DFT results

clean (010) face of orthorhombic NiSi (Pnma, shortest axis b), Cl atom (bonded to Si of the surface; one of 2 alike) of reacted WCl6 (split into Cl4W (on Ni and Si) and 2 × Cl (on Si)), adsorbed at a surface density of 0.89 × 10¹⁴ per cm² by r²SCAN on r²SCAN+rVV10 geometries (remark: the thin slab distorts; the surface is metastable, as it has a lower form; other products may be lower) -> Bader charge of Cl (ground state) -0.74 e, Bader charge of Cl (with the core hole, counting its charge) -0.07 e, adsorbate's gain of Bader electrons with the core hole (which overstates the charge transfer) 0.49
gaseous TiBr2 by ωB97M-V//PBE0-D3(BJ) -> ground-state spin multiplicity 3
amorphous indium zinc oxide with an atomic In:Zn ratio of 1:3, O atom (bonded to 1 In and 3 Zn; 3.40 Å from the defect) at an O vacancy holding one H (charge +1; as H on metal; the missing O was bonded to 3 In and 1 Zn; nearest metals Zn at 2.0 Å, In at 2.1 Å, In at 2.2 Å, In at 2.7 Å and Zn at 2.8 Å) by LAK on r²SCAN geometries (remark: such values missed their lab check; a learned potential made the glass; the sign means little, as η is near 1) -> quadrupole coupling C_Q of ¹⁷O 2.00 MHz
dissociation of adsorbed Ti(NH3)F3 into adsorbed Ti(NH3)F2 and F on the N/Ti-terminated TiN(100) surface by harmonic transition-state theory on r²SCAN+rVV10//rev-vdW-DF2 (remark: the same calculation in rev-vdW-DF2 missed its lab check on barriers) -> log10 of the forward rate constant in s⁻¹ (200 °C) 0.1, log10 of the forward rate constant in s⁻¹ (300 °C) 2.2, log10 of the forward rate constant in s⁻¹ (400 °C) 3.7, log10 of the backward rate constant in s⁻¹ (300 °C, per site at unit coverages) 7.2
otherwise hydrogen-covered silicon (110) face, band of the Si-H stretch of SiH3 bonded to Ge (2 modes per cell) at the reacting site after the step SiH4(g) → SiH3* + H* (at two bonded surface atoms (bare Ge and bare Ge)), simulation cell of 1.3 nm² by r²SCAN+rVV10 (remark: not checked against measurements; this method's intensities are noisy on Si and Ge, and weak ones by twofold or more; the product may have lower forms) -> infrared intensity (per cell, field normal to the surface) 34 km/mol
Al(C2H5)Br* on Al/Sc-terminated Al3Sc(111) by rev-vdW-DF2 -> shortest bond from adsorbate Al to surface Al 2.65 Å, shortest bond from adsorbate Al to surface Sc 3.01 Å, shortest bond from adsorbate Br to surface Sc 2.77 Å, Al-Br bond length within the adsorbate 2.46 Å, Al-C bond length within the adsorbate 1.98 Å, C-H bond length within the adsorbate 1.10 Å
cubic AsB, interstitial N, defect charge of -1 by HSE06 (remark: from a small supercell, whose images affect the defect strongly; rough, as an atom is too loosely held to be harmonic; rough, as it relaxed to another structure than r2SCAN's; that move may be an artifact of one k-point; rough, as its distortion may be an artifact of one k-point) -> stretching force constant between N and B (the nearest B) 33.4 eV/Å², stretching force constant between N and As (the nearest As) 29.2 eV/Å², stretching force constant between N and As (the 2nd nearest As) 2.9 eV/Å², stretching force constant between N and B (the 2nd nearest B) 2.2 eV/Å²
an adatom of N on free-standing monolayer 2H-WS2 by r²SCAN+rVV10 (remark: the same atoms are lower as another defect; not checked against measurements) -> formation energy when neutral (from N2 gas) 3.87 eV
gas-phase dissociative ionization e⁻ + PdCp(NH2) → Pd(NH2) + Cp⁺ + 2 e⁻ by r²SCAN-D4//ωB97X-D3(BJ) (remark: not checked against measurements) -> thermochemical threshold energy at 0 K 10.63 eV
monoclinic O2Zr in P2_1/c, Cl on the O site complexed with a Zr vacancy, charge -3, on the O site with 3 Zr at 2.05 to 2.16 Å, atom: Cl with 2 Zr at 2.50 to 2.59 Å and 9 O at 2.74 to 3.15 Å, part of the defect by HSE06 ΔSCF on r²SCAN geometries (remark: such values missed their lab check, which had only other elements) -> core-level Cl 2p binding-energy shift (relative to Cl on O's site at charge +1) -1.81 eV
GaSb in F-43m, perfect 60° dislocation, Burgers vector 1/2⟨110⟩, line along ⟨110⟩, glide plane (111), core structure: glide set, with a 5/7 ring and a single period, dipole array with cores 21 Å apart by r2SCAN (remark: the same calculation in HSE06 missed its lab check) -> highest filled level above the bulk valence band (over both cores, with a bulk gap of 0.42 eV) 0.12 eV, lowest empty level above the bulk valence band (over both cores, with a bulk gap of 0.42 eV) 0.27 eV
isomerization of the cyclic adsorbate cyclo[CCHCHCHCH]* to ring-opened CHCHCHCHC* on Mo(321) by harmonic transition-state theory on optB88-vdW//rev-vdW-DF2 (remark: the same calculation in rev-vdW-DF2 missed its lab check on barriers; the barrier may be far too high, as the path may not begin at the reactant's lowest pose) -> log10 of the forward rate constant in s⁻¹ (200 °C) 1.4, log10 of the forward rate constant in s⁻¹ (300 °C) 3.5, log10 of the forward rate constant in s⁻¹ (400 °C) 4.9, log10 of the backward rate constant in s⁻¹ (300 °C) -0.6